CuSe (P4/nmm, tetragonal), freestanding sheet, 1-layer slab
functional: rev-vdW-DF2
work function φ: 5.8 eV

HfTaSi (Ima2, orthorhombic), (010) surface plane, thickness t = 12.6 Å
functional: rev-vdW-DF2
work function φ: 3.8 eV